titania (space group I41/amd), decohesion between adjacent (101) planes, anatase, symmetric O termination, cut across a 1.18 Å interplanar gap; r2SCAN+rVV10 on r2SCAN geometries (remark: not checked against measurements); sum of the unrelaxed surface energies of the two cleavage faces (γ1 + γ2): 3.17 J/m²; maximum traction under rigid separation (estimated at the r2SCAN peak-traction opening): 26.2 GPa